Calculated properties

clean Mo(110) surface, band of the C-H stretch of CH3 bonded to two Mo and Pt (the 2nd highest in wavenumber of 3 such; one mode per cell) at the reacting site after the step Pt(MeCp)Me3 → Pt(MeCp)Me2* + Me*, 1.1 nm² cell | r2SCAN+rVV10 (remark: such values missed their lab check in r2SCAN+rVV10; other bonds also changed, which the equation doesn't show; the product may have lower forms) | harmonic wavenumber 2913 cm-1 | anharmonic wavenumber (Morse estimate) 2779 cm-1 | harmonic wavenumber with D in place of H 2121 cm-1
wurtzite GaN in P63mc, F on N's site next to Mn on Ga's site, charge +1, spin 5/2, about Cs symmetry, nucleus: F with 3 Ga at 2.14 to 2.22 Å and 1 Mn at 2.29 Å, part of the defect, 2.29 Å from the atom with the most spin | PBEsol on HSE06 geometries (remark: in a test radical the isotropic part was over 25% off the all-electron value) | isotropic ¹⁹F hyperfine coupling a 68.3 MHz | axial ¹⁹F hyperfine coupling b (A∥ = a + 2b) 8.38 MHz